Calculated properties

Compound; Space group; Case; Method; Remark; Result; measured
carbon; C2/m; -; GGA-PBEsol; -; harmonic mean of the directional hole effective masses 0.528 m_0; C (diamond, Fd-3m): hole mass 0.75 m_e (300 K, density-of-states)
ordered InP0.875Sb0.125; P-4m2; -; GGA-PBEsol; -; elastic Debye temperature θD 276.2 K; -
K2AuGaF6; C2/m; -; HLE17; -; CBM effective mass 1.06 m_0; -
CsBe4As3; P4/mmm; -; RS-DDH; -; calculated smallest valence-to-conduction band gap at the same k-point 1.367 eV; -
Rb2PbTe2; Ibam; (001)-plane biaxial strain: +1.5%; HSE06; -; "calculated smallest valence-to-conduction band gap at the same k-point 1.988 eV; harmonic mean of the directional hole effective masses 1.527 m_0; E_strain 1.648 meV atom⁻¹; average in-plane stress (tensile positive) 0.370 GPa"; -
Co4AgSn5; P4/mmm; -; GGA-PBEsol; -; "volumetric mass density 9.528 g cm⁻³; nearest-neighbor distance averaged over all atoms 2.720 Å; lattice parameter a 3.082 Å; c-axis length 17.20 Å; average first-shell bond length around the Sn site 2.695 Å"; -
HfPtCuIn; F-43m; -; WC; -; "density of states within about 0.2 eV of the Fermi energy 0.377 states/eV per atom; average vF 4.795 10⁵ m/s"; -
C18H12N2Se2; P-1; -; rVV10; -; "volumetric mass density 1.910 g cm⁻³; nearest-neighbor distance averaged over all atoms 1.200 Å; lattice parameter a 3.660 Å; unit-cell parameter b 7.931 Å; c-axis length 12.81 Å; average first-shell bond length around the Se site 1.851 Å"; -
HfTi2PdNi3P4; Pm; at the lattice parameters of HfTi2PdNi3As4; MACE-MPA-0 (machine-learned potential); -; bulk modulus K 88 GPa; -
HfV3Ga2C2; P3m1; -; PET-OMAD-S (machine-learned potential); -; "C44 128.5 GPa; Poisson's ratio νH in the Hill approximation 0.223; longitudinal sound velocity vl (polycrystalline) 6.083 km/s; S-wave velocity of the polycrystalline material 3.632 km/s; elastic Debye temperature θD 514.4 K"; -
IrCu; Pm-3m; -; GGA-PBEsol; -; V/N 13 Å^3/atom; -
Mn2Ni3Zn; P-3m1; -; GGA-PBEsol; -; V/N 12 Å^3/atom; -
Hf2N2O; C2/m; -2% biaxial strain in the (001) plane; GGA-PBEsol; -; V/N 11 Å^3/atom; -
SrBaO4; C2/m; -; AM05; doubtful; harmonic mean of the directional hole effective masses 3.264 m_0; -
Zn5STe4; I-4; -; GW (G0W0@r²SCAN); -; "strong optical absorption onset E_onset at 10 μm⁻¹ 3.506 eV; reflectance at 589 nm 22.90 %; index of refraction at 589 nm 2.836; extinction coefficient κ (λ = 589 nm) 0.000; index of refraction at 193 nm 2.030; extinction coefficient κ (λ = 193 nm) 2.374"; -
CuS2O7; P-1; -; GAM; doubtful: the gap is so narrow that the bands may be inverted; harmonic mean of the directional hole effective masses 5.378 m_0; -
Hg4MnSe4Te; I-4; -; r²SCAN; -; enthalpy of formation -0.4 eV/atom; -
Ba2PbS3; P-3m1; -; WC; doubtful; harmonic mean of the directional hole effective masses 0.453 m_0; -
Y3Ni2CuAl3; P-62m; -; r²SCAN; -; "lattice parameter a 7.026 Å; c-axis length 3.854 Å; volumetric mass density 5.327 g cm⁻³; nearest-neighbor distance averaged over all atoms 2.695 Å"; -
LiBi; P6_3/mmc; -; SevenNet-l3i5 (machine-learned potential); -; enthalpy of formation -0.2 eV/atom; -
CsNaZn2P2; P4mm; -; B3PW91; -; calculated band gap 1.6 eV; -
ordered Mg0.25Cd0.25Hg0.5Se; P-1; (010)-plane biaxial strain: -2.4%; GGA-PBEsol; -; calculated band gap 1.0 eV; -
CSi7; P-4m2; ε = +3% along [110], all other strain components zero; GFN1-xTB (tight binding); doubtful: so small a gap may close between the k-points; calculated band gap 0.0 eV; -
La4AsS3; R-3m; -; r²SCAN; doubtful: differences from other cells or methods may come from unequal k-meshes, smearings or other settings; density of states within about 0.2 eV of the Fermi energy 0.453 states/eV per atom; -